r2SCANh gives rhombohedral CsRb2Na3Sb2 (cesium rubidium sodium antimonide) (R-3m) a volume of 43.3 Å³ per atom.
MS2 gives tetragonal Mg3YAu4 intermetallic (P4/mmm) (on the lattice of Mg3YPd4) a density of states within about 0.2 eV of the Fermi level of 0.389 states/eV per atom.
AM05 predicts that trigonal CaZn7O8 (calcium zinc oxide) (P3m1) (+0.75% biaxial strain in the (10-10) plane) has a calculated band gap of 1.10 eV.
HSE06 predicts that A15 vanadium-gallium has an energy of formation of -0.22 eV per atom.
r²SCAN predicts that SrTa2O6 (C2/m) has a lattice constant a of 9.983 Å, a lattice constant b of 3.864 Å, a lattice constant c of 7.558 Å, a density of 6.848 g/cm³, a mean distance to the nearest neighbour of 1.946 Å and a β of the conventional cell of 114.9 °.
PBEsol gives rock-salt scandium mononitride (+1.5% uniaxial strain along [111]) a lowest optical phonon at the zone centre (negative if imaginary) of 292.2 cm⁻¹.
v2-sregTM predicts that tetragonal Fe2Sr2OS2Cl2 (I4/mmm) (+2% uniaxial strain along [001], other dimensions held) has a density of states within about 0.2 eV of the Fermi level of 0.431 states/eV per atom, a spin polarisation near the Fermi level of -57.39 % and a largest spin moment on one atom of 3.513 μB.
PBEsol predicts that In2Al3As3P2 (R3m) (-1% biaxial strain in the (0001) plane) has a volume of 23.5 Å³ per atom.
rMS-RPBEl gives NiAs-type TiAs (P63/mmc) (+1.5% shear strain between [11-20] and [1-100]) a density of states within about 0.2 eV of the Fermi level of 0.759 states/eV per atom, a mean Fermi velocity of 3.162 10⁵ m/s, an energy relative to the unstrained cell of 0.662 meV/atom and a shear stress of 0.787 GPa.
r²SCAN gives Ta3Cu2 (I4/mmm) a density of 14.30 g/cm³, a mean distance to the nearest neighbour of 2.676 Å, a lattice constant a of 3.260 Å, a lattice constant c of 14.64 Å and a mean distance from the Ta site to its 14 nearest neighbours of 2.944 Å.
HSE06 gives orthorhombic Cd4SSe2Te (Pmm2) a calculated band gap of 1.38 eV.
r²SCAN gives full-Heusler Co2MnGe (at 10 GPa) a volume of 11.0 Å³ per atom.
PET-OMat-S (machine-learned potential) predicts that rhombohedral In3GaSb4 (indium gallium antimonide) (R3m) (remark: without LO-TO splitting) has a top optical phonon of 191 cm⁻¹.
PBEsol predicts that monoclinic V4Cr3Fe intermetallic (C2) has a longitudinal speed of sound in a polycrystal of 7.197 km/s, a transverse speed of sound in a polycrystal of 3.705 km/s and an elastic Debye temperature of 543.3 K.
r²SCAN gives tetragonal TaVRu2 intermetallic (P4/mmm) a density of 12.34 g/cm³, a mean distance to the nearest neighbour of 2.671 Å, a lattice constant a of 4.240 Å, a lattice constant c of 3.250 Å and a mean distance from the Ta site to its 8 nearest neighbours of 2.671 Å.
r²SCAN gives trigonal InAl2N3 (indium aluminum nitride) (P3m1) (+2.25% biaxial strain in the (10-10) plane) a lattice constant c of 16.29 Å, a density of 4.700 g/cm³, a mean distance to the nearest neighbour of 1.941 Å, a shortest distance from In to its first shell of neighbours of 2.095 Å, a longest distance from In to its first shell of neighbours of 2.227 Å and a strain normal to the (10-10) plane of -1.493 %.
HSE06 gives LaAlSe2 (Pm) a calculated band gap of 0.63 eV.
In the lab, Cu5Sn (phase not stated) shows a band gap of 0 eV (metallic, no gap). r²SCAN gives monoclinic Cu5Sn intermetallic (C2/m) a calculated band gap of 0.00 eV.
PBEsol predicts that orthorhombic TiRh5 intermetallic (Cmmm) has a bulk modulus of 269 GPa.
r2SCAN+D3(BJ) predicts that Pb2ZnI6 (P-31m) has a volume of 40.1 Å³ per atom.
Measurements on HfB2 (P6/mmm) find a formation enthalpy of -1.16 eV/atom (298 K). PBEsol gives AlB2-type hafnium diboride (P6/mmm) an energy of formation of -1.08 eV per atom.
r²SCAN gives rhombohedral MgB2GeO6 (R-3) a volume of 8.7 Å³ per atom.
HSE06 predicts that tetragonal SrAgO2 (strontium silver oxide) (P4/mmm) (-0.8% uniaxial strain along [001]) has a volume of 14.8 Å³ per atom.
r²SCAN predicts that monoclinic AcLaTl2Se4 (actinium lanthanum thallium selenide) (P2/m) has an energy of formation of -1.66 eV per atom.
B1WC predicts that orthorhombic AgC2N3 (silver(I) dicyanamide) (Pnma) (-1% biaxial strain in the (001) plane) has a calculated band gap of 4.76 eV.
PBEsol predicts that CuHgInTe3 (Cm) has a lowest optical phonon at the zone centre (negative if imaginary) of 29.23 cm⁻¹, a mean lattice thermal conductivity at 300 K of 2.440 W/(m K) and a mean lattice thermal conductivity at 300 K with a single isotope of each element of 2.453 W/(m K).
r2SCAN+SOC predicts that rhombohedral Ag2PbSnCl6 (silver lead tin chloride) (R3) has a mean electron mass of 1.98 electron masses.
r²SCAN gives chalcopyrite silver gallium ditelluride (+3.6% shear strain between [100] and [001]) an energy relative to the unstrained cell of 3.008 meV/atom and a shear stress of 0.872 GPa.
LDA gives monoclinic MoNa2O2S2 (C2/c) (remark: doubtful) a hole mass (harmonic mean over directions) of 1.811 m_e.
r²SCAN predicts that tetragonal Ta8Cu intermetallic (I4/mmm) has a volume of 17.4 Å³ per atom.
WC predicts that tetragonal BaYSb (barium yttrium antimonide) (P4/nmm) has a volume of 34.9 Å³ per atom.
HSE06 gives Ag2InGaF6 (C2/m) a calculated band gap of 2.23 eV.